DFT results

Calculations on a nanosheet of NiS6F2 (C2/m, #12) (2 layers) with DFT-HSE06 (remark: not the ground state) yield an ionization potential of 6.42 eV. With HSEsol, we obtain for a sheet of InSnTe (R-3m) (1 layer) an ionization potential of 5.08 eV. Calculations on a (11-20) slab of CaZnPH (R-3m, #166) (9.9 Å film) with HSE12 yield an ionization potential of 4.62 eV. With DFT-r2SCAN, we obtain for a (110) slab of Cs2KRhF6 (Fm-3m, #225) (9.6 Å film) an ionization potential of 4.90 eV.